DFT results

According to r2SCAN+rVV10, AlN (wurtzite), Be content 8.33% and Ti content 8.33% of cation sites (zero stress, single Al40Be4Ti4N48 SQS, monodomain state) (remark: this method missed its lab check) has a d33 piezoelectric coefficient of 7.2 pm/V, a d31 piezoelectric coefficient of -2.6 pm/V, a d15 piezoelectric coefficient of -1.9 pm/V and an effective piezoelectric coefficient d33,f of a clamped film along c of 5.33 pm/V.

According to HSE06 on r2SCAN geometries, an O atom (bonded to 2 In and 1 Ga; 3.17 Å from the defect) at an O vacancy holding one H (charge -1; as H on metal; the missing O was bonded to 1 In, 1 Ga and 1 Zn; nearest metals Zn at 1.6 Å, Ga at 2.1 Å, In at 2.7 Å, In at 3.6 Å and In at 3.7 Å) in low-density amorphous InGaZnO4 (5.24 g/cm³) (remark: such values missed their lab check; a learned potential made the glass; metals trap two of the electrons, and in HSE06 such forms are almost never as stable as charge +1; includes a lasting rearrangement of the glass) has a nuclear quadrupole coupling constant C_Q of ¹⁷O of 4.96 MHz.

According to HSE06 on r2SCAN geometries, an In atom (bonded to 6 O at 2.09 to 2.36 Å) in amorphous InGaZnO_x (In/Ga/Zn molar ratio 2/3/1) (quenched structure 2, no defects) (remark: such values missed their lab check, which had only other elements; a learned potential made the glass) has a ¹¹⁵In quadrupolar coupling constant C_Q of 135 MHz.

According to a collision-limit estimate on ωB97M-V//PBE0-D3(BJ), the gas-phase reaction AlH2(tBu) → AlH2 + tBu (remark: not checked against measurements) has an upper limit of log10 k∞ (k∞ in s⁻¹) at 200 °C of -13.7, an upper limit of log10 k∞ (k∞ in s⁻¹) at 300 °C of -8.1 and an upper limit of log10 k∞ (k∞ in s⁻¹) at 400 °C of -4.2.

At the DD-r2SCAN level, the point defect As_O in monoclinic Ga2O3 (oxygen site having 3 gallium neighbours, mean distance 1.91 Å, excess of spin-up over spin-down worth 0 μB at charge +3 and 1 μB at charge +2, charge +3 relaxed to a metastable form) (remark: it has rearranged away from the named sites; one charge is never the lowest (negative U)) shows a ΔQ (+3/+2) of 5.51 amu^½ Å and a maximum atomic displacement between charge states +3 and +2 of 0.47 Å.

According to r2SCAN+rVV10 with PBEsol's Born charges and ε∞, TiO2 (anatase, 8 f.u.) with In on 1 of the Ti sites and 1 H in interstitial positions (single-domain Cm phase, lowest-energy configuration sampled, clamped at its stress-free lattice, 0 K, parent anatase axes ordered a ≤ b) (remark: this method missed its lab check) has a relative permittivity ε_r in the a direction from the D–E chord between ±1 MV/cm of 71.0, a ΔP_a at E = 1 MV/cm (stiffer polarity) of 6.20 μC/cm², a stored energy density ∫E dP from 0 to 1 MV/cm along a, in the stiffer sense of 2.98 J/cm³, an induced polarization along the a axis at 1 MV/cm for the softer field polarity of 6.20 μC/cm² and an energy stored per unit volume at 1 MV/cm along a, in the more easily polarised sense of 2.99 J/cm³.

At the ωB97M-V/SMD//B3LYP-D4 level, the second transition state in the aqueous cleavage of the Si-H bond of SiH(SiH3)2-H (a cluster model of silicon) by water (4 further explicit waters, in pure water, associative path; at this point: Si-H breaks and 2 H transfers) shows a Si-H Wiberg bond order (bond to the leaving group) of 0.53, an IAO charge on the central Si atom of 0.50 e and a leaving H atom charge (IAO) of -0.32 e.

According to RPBE, ordered Sn-for-Si substitution (1 per 8 Si sites) in Si (Fd-3m, No. 227) (electrically neutral P-43m cell of Si7Sn, tensile test along [111], fully relaxed apart from the imposed strain) has a true tensile stress σ at ε = 1% of 1.48 GPa, a true tensile stress σ at ε = 2.5% of 3.63 GPa, a true tensile stress σ at ε = 5% of 6.94 GPa, a true tensile stress σ at ε = 7.5% of 9.86 GPa, a true tensile stress σ at ε = 10% of 12.3 GPa and a true tensile stress σ at ε = 12.5% of 14.0 GPa.

According to RPBE//rev-vdW-DF2, adsorbed Al(acac)(CH3) on ruthenium (10-15) (acac: acetylacetonate) (remark: the same calculation in rev-vdW-DF2 missed its lab check; some starts fell apart, so it may be short-lived) has a ΔE_form (ref. Al(s), CH4(g), H2O(g), H2(g)) of 4.40 eV.

According to r2SCAN ΔSCF on r2SCAN+rVV10 geometries, an N atom (in C6H18HfN3; bonded to 2 C and Hf; one of 3 alike) of the adsorbed product of the step O-H* + Hf(NMe2)4 → O-Hf(NMe2)3* + HNMe2 on AlN(10-10) with one OH on each surface Al atom and one H on each surface N atom (adsorbed at a surface density of 1.08 × 10¹⁴ per cm²) (remark: not checked against measurements; the surface is metastable, as it has a lower form; the product may have lower forms) has a N 1s binding energy shift relative to N bonded to 2 C and one Hf in gas-phase TDMAH of -1.10 eV, a ΔBE_initial(N 1s) relative to N bound to 2 C and Hf in gas-phase TDMAHf of -0.26 eV and a screening contribution ΔE_scr to the N 1s XPS shift from N with 2 C and one Hf as nearest neighbours in Hf(NMe2)4 vapour of -0.84 eV.

According to r2SCAN+rVV10, AlN (wurtzite), Mg content 12.5% and Mo content 4.17% of cation sites (zero stress, single Al40Mg6Mo2N48 SQS, monodomain state) has a piezoelectric tensor component e33 at fixed internal coordinates of -0.42 C/m², an e33, ionic part of 2.29 C/m² and a clamped-ion elastic modulus C33 of 431 GPa.

At the LAK on r2SCAN geometries level, an In atom (neighbours O at 2.14, 2.17, 2.18, 2.24, 2.27 and 2.37 Å; nearest metal Ga at 2.99 Å; 3.95 Å from the defect) at an O vacancy (charge +1; the missing O was bonded to 2 In and 1 Ga; nearest metals In at 2.1 Å, In at 2.3 Å, Ga at 3.3 Å, In at 3.4 Å and In at 3.6 Å) in amorphous In-Ga oxide (In:Ga = 1:1) (remark: a learned potential made the glass; it may ionize in a larger cell; this form is never the stable one in HSE06) shows a spin-up minus spin-down s-electron count in the atomic PAW sphere of 0.004 electrons, a p-projected spin density integrated over the atomic PAW sphere of 0.000 electrons and a spin-up minus spin-down d occupation in the atom's PAW sphere of 0.000 electrons.

According to rev-vdW-DF2, the reaction SiH2Cl2* → SiH2Cl* + Cl* on Ni/Si-terminated NiSi(111) precovered with 2.6 Si per nm² (1.16 nm² cell) has a breaking Cl-Si bond distance at the TS of 2.43 Å, a modulus of the imaginary harmonic frequency of the transition structure on a rigid slab of 203 cm^-1, a q_Bader(ads) at the TS of -0.30 e and a ZPE correction to E_a,fwd of -0.05 eV.

At the LAK on r2SCAN geometries level, cubic SiC (3C, F-43m) with 3.12% of the carbon atoms replaced by tellurium (1.5×10²¹ cm⁻³) (periodically repeated neutral dopants, lattice constants fixed at the undoped r2SCAN values, no SOC) (remark: the same calculation in HSE06 missed its lab check) shows a Drude effective mass of the dopant-free host with as many conduction electrons, modelled with rigid bands of 0.419 m_0 and a rigid-band unscreened plasma energy of the pristine host at equal electron density of 3.15 eV.

According to r2SCAN+rVV10, the etch step (*O)2Si(OH)2 + SF4(g) → (*O)2SiF(OH) + SF3(OH)(g) (SF4 replacing OH) on α-quartz SiO2(0001) with 9.7 geminal silanols per nm² (1.44 nm² cell) (remark: this method missed its lab check on barriers) has a barrier height measured from the adsorbed state of 0.91 eV, a transition-state energy vs. reactants at infinite separation of 0.59 eV, an energy barrier of the back reaction from the adsorbed products of 0.85 eV and an overall activation energy with desorption included, taken as the largest climb from any state to a later one of 0.91 eV.

At the HSE06+rVV10 on r2SCAN+rVV10 geometries level, single Zr adatom on a defect-free, free-standing h-BN monolayer (remark: not checked against measurements; assumes that the spin changes freely) shows a permeation barrier across the sheet, referenced to the landing site of 5.60 eV.

According to r2SCAN+rVV10//rev-vdW-DF2, CHCC(ads) → CH(ads) + C2(ads) on Al-terminated theta-CuAl2(001) (remark: the same calculation in rev-vdW-DF2 missed its lab check; the surface itself rearranges) has an activation energy from the adsorbed reactant of 1.26 eV.

At the r2SCAN+rVV10 level, a single Nb adatom on the W(110) surface (unreacted with the surface) (remark: this method missed its lab check) shows an energy gain on adsorption of an isolated atom, E(slab) + E(free atom) − E(adatom/slab) of 6.33 eV.

According to ωB97M-V/SMD//B3LYP-D4, the intermediate in the aqueous cleavage of the Al-O bond of Al(OH)2(H2O)-OAl(OH)2(H2O) (a cluster model of Al2O3) by HCl (3 further explicit waters, etchant at 1 mol/L, its parts already together, a path on which the metal first binds the new group; at this point: with the bond whole and a new group other than water on the metal) has an Al-O Wiberg bond order (bond to the leaving group) of 0.38, an IAO charge on the central Al atom of 1.34 e, a leaving O atom charge (IAO) of -0.89 e and a Wiberg bond order (WBO) of the new aluminum–chlorine bond of 0.61.

According to CCSD(T)//PBE0-D3(BJ), the gas-phase reaction Ca(dmae)2 → Ca(dmae) + dmae (dmae: 2-dimethylaminoethoxo) (remark: not checked against measurements) has an enthalpy of bond dissociation at 298 K of 473.3 kJ/mol.

At the DFT-r2SCAN level, an O atom (bonded to 3 In and 1 Zn at 2.08 to 2.37 Å) in amorphous InGaZnO_x (In/Ga/Zn molar ratio 4/2/3) (quenched structure 2, no defects) (remark: such values missed their lab check; a learned potential made the glass) shows a nuclear quadrupole coupling constant C_Q of ¹⁷O of 3.42 MHz and a quadrupole asymmetry parameter η of 0.85.

At the ωB97M-V//ωB97X-D3(BJ) level, the reaction MgHCl(g) + e⁻ → MgCl⁺(g) + H⁻(g) + e⁻ (remark: not checked against measurements) shows a minimum energy thermochemically required for the reaction at 0 K of 9.90 eV.

According to PBEsol at r2SCAN's lattice, the H_i–B_Be center in α-BeO (charge -2, C1 symmetry, local vibrational mode: the 2nd highest of 3, a bend or wag of H across its bond to B) has a harmonic vibrational frequency of 1264 cm^-1.

According to rev-vdW-DF2, the reaction Al(Me-amd)(C2H5)2* → Al(Me-amd)(C2H5)* + C2H5* on Al/Co-terminated CoAl(110) (Me-amd: N,N'-dimethylacetamidinate) has a breaking Al-C bond distance at the TS of 2.93 Å, a modulus of the imaginary harmonic frequency of the transition structure on a rigid slab of 44 cm^-1, a q_Bader(ads) at the TS of -0.49 e and a ZPE correction to E_a,fwd of -0.01 eV.